Computed values

BaNiAs2 [Pmma] / r2SCAN / formation enthalpy -0.77 eV per atom
monoclinic Na2(HF)4F2·H2O [C2] / r2SCAN+rVV10 / formation enthalpy -1.93 eV per atom
rhombohedral InRhI6 [R-3] / r2SCAN+rVV10 / formation enthalpy -0.36 eV per atom
orthorhombic Cs2AgMnCl5 [Pmn2_1] / r2SCAN / formation enthalpy -1.70 eV per atom
tetragonal SrScF5 [P4/nmm] / r2SCAN+rVV10 / formation enthalpy -4.23 eV per atom
InSiSe3 [C2/m] / r2SCAN+rVV10 / formation enthalpy -0.62 eV per atom
triclinic Ni2Ta4O11 [P1] / PBE / formation enthalpy -2.28 eV per atom
U3AsN4 [P4/mmm] / r2SCAN / formation enthalpy -1.58 eV per atom
Ce2Ti7N11 [C2/m] / PBE / formation enthalpy -1.53 eV per atom
cubic Hg2BrCl [P2_13] / r2SCAN+rVV10 / formation enthalpy -0.52 eV per atom
triclinic Si2N2H3Cl13 [P1] / r2SCAN+D4 / formation enthalpy -0.76 eV per atom
HfSnO4 [P2/c] / HSE06 / formation enthalpy -2.63 eV per atom